| Compound | Space group | Method | Result |
|---|---|---|---|
| YbB12 | Fm-3m | r²SCAN | interband imaginary permittivity ε″ at 0.5 eV 53; interband imaginary permittivity ε″ at 0.75 eV 30; interband imaginary permittivity ε″ at 1 eV 17; interband imaginary permittivity ε″ at 1.25 eV 11; interband imaginary permittivity ε″ at 1.5 eV 10; interband imaginary permittivity ε″ at 2 eV 9.8 |
| ZrPdPtAu | I-4m2 | r²SCAN | interband imaginary permittivity ε″ at 3 eV 19; interband imaginary permittivity ε″ at 5 eV 11 |